- tetragonal ordered Ga$_{0.8}$Al$_{0.2}$P$_{0.8}$As$_{0.2}$ (I-4m2, #119): PBEsol (remark: without LO-TO splitting) highest zone-center phonon 447 cm-1
- tetragonal lanthanum rhodium gold carbide (La$_2$RhAuC) (P4/mmm, #123): PBEsol (remark: without LO-TO splitting) highest zone-center phonon 739 cm-1
- rhombohedral gallium aluminum oxide (GaAlO$_3$) (R-3, #148): r2SCAN (remark: without LO-TO splitting) highest zone-center phonon 731 cm-1
- rhombohedral ordered Mg$_{0.5}$Hg$_{0.5}$S (R-3m, #166), (0001) in-plane biaxial strain of +1%, no out-of-plane cell relaxation: PBEsol (remark: without LO-TO splitting) highest zone-center phonon 377 cm-1